Q: What does DFT-PBEsol give for Sn at the Ir position in B2 IrAl (Pm3̄m) (on 1 of 16 sublattice sites)?
A: The near-Fermi-level density of states (DOS, window half-width ≈ 0.4 eV) is 0.383 states/eV per atom.

Task: estimate the r²SCAN+D4 result for a neutral Se vacancy (site 2 of 8) in In3GaSe4 (P1) (32-atom cell, from the pure elements) (remark: doubtful: it includes the strain energy of another functional's geometry).
Answer: defect formation enthalpy ΔH_f 2.49 eV

Task: estimate the MACE-MPA-0 (machine-learned potential) result for the neutral Pd vacancy (site 2 of 4) in Nb₂Pd₉Zn (P4/mmm) (24-atom supercell, referenced to the pure elements).
Answer: defect formation enthalpy ΔH_f 2.19 eV

Q: What does DFT-HSE06 give for the neutral H vacancy in RbK₂IrH₆ (Fm3̄m) (30-atom simulation cell)?
A: The M_tot per cell is 1 μB and the maximum spin magnetic moment on a single atom is 0.342 μB.

Q: What does rev-vdW-DF2 give for Hf₂Zr₂SeS₃Te₄ (Cm)?
A: The volume per atom is 26.1 Å^3/atom.

Q: What does optB88-vdW give for GeSi₁₁ (C222)?
A: The computed maximum gap around the Fermi energy is 0.754 eV and the computed energy gap between occupied and unoccupied states is 0.754 eV.

Task: estimate the DFT-HSE06 result for Rh on a lattice site in hcp titanium (on 1 of 36 sublattice sites).
Answer: near-Fermi-level density of states (DOS, window half-width ≈ 0.4 eV) 0.733 states/eV per atom

Q: What does PET-OMAD-S (machine-learned potential) give for Nb₃Au(1 1 0) surface (P4/mmm) (film 9.5 angstroms in thickness)?
A: The γ_surf is 1.97 J/m^2.

Q: What does DFT-PBEsol give for the neutral Se vacancy in Rb₂Sc₂Bi₂Se (I4/mmm) (35-atom simulation cell)?
A: The near-Fermi-level density of states (DOS, window half-width ≈ 0.4 eV) is 0.366 states/eV per atom.

Q: What does mBEEF give for the neutral Ru vacancy in TiTaRuAl₅ (P4/mmm) (32-atom simulation cell)?
A: The near-Fermi-level density of states (DOS, window half-width ≈ 0.4 eV) is 0.563 states/eV per atom.

Q: What does DFT-r2SCAN give for Hf substituting for Nb in NbCo4Ni (F-43m) (1 in 4)?
A: The energy of substitution is -0.71 eV.

Task: estimate the DFT-r2SCAN result for In₈BiAs₉ (P1) (two solute atoms near each other).
Answer: d_min(Bi–Bi) 4.379 angstrom

Q: What does SG4 give for zirconium monophosphide (R3m)?
A: The near-Fermi-level density of states (DOS, window half-width ≈ 0.4 eV) is 0.284 states/eV per atom.

Task: estimate the DFT-PBEsol result for BaScAgS₂Se (Cmcm).
Answer: hole conductivity effective mass (directional harmonic mean) 0.493 m_e, Voigt–Reuss–Hill shear modulus 17.11 GPa, E_Hill 46.53 GPa, polycrystalline Poisson's ratio ν (Hill average) 0.360 and aggregate compressional wave velocity V_P 3.871 km/s

Q: What does DFT-PBEsol give for TiNiSi-type LaPdSn(0 0 1) surface (film 15.8 angstroms in thickness)?
A: The near-Fermi-level density of states (DOS, window half-width ≈ 0.2 eV) is 0.704 states/eV per atom.

Task: estimate the vdW-DF-cx result for a neutral Sc antisite on the Zr site in ScZr₂InN (P4/mmm) (30-atom supercell, referenced to the pure elements) (remark: doubtful: it includes the strain energy of another functional's geometry).
Answer: defect formation enthalpy ΔH_f -0.55 eV